Simulation summary

crystal, symmetry, experiment, theory, shear modulus μ [GPa], elastic modulus [GPa], Poisson's ratio, density [g/cm3], bulk modulus (K) [GPa], A^U
Co2CrO5, C2/c, -, r²SCAN+U, 137, 338, 0.24, 5.72, 211, 0.37
BaYPt2Ga2, P-3m1, -, r2SCAN meta-GGA, 23.2, 63.3, 0.37, 9.00, 75.0, 0.41
MgMoN2, P63/mmc, -, r2SCAN meta-GGA, 202, 483, 0.20, 6.38, 263, 0.08
18H-CSi, P3m1, "CSi (phase not stated): shear modulus 190 GPa (ceramic), Poisson's ratio 0.14 (ceramic grade CSi-3), density 3.16 g/cm³; CSi (α, P63mc): Young's modulus 490 GPa (single crystal, whisker, tensile modulus along whisker axis); CSi (β (cubic), F-43m): bulk modulus 210 GPa", r2SCAN meta-GGA, 202, 468, 0.16, 3.22, 228, 0.12